am-InGaZnO4, Ga atom (bonded to 5 O; 2.41 Å from the defect) at interstitial H (charge +1; as a hydroxyl; nearest metals Ga at 2.4 Å, In at 2.5 Å, In at 2.7 Å, In at 2.9 Å and In at 3.0 Å) | DFT-r2SCAN (remark: such values missed their lab check; a learned potential made the glass) | quadrupole coupling C_Q of ⁷¹Ga: 15.0 MHz | field-gradient asymmetry η: 0.58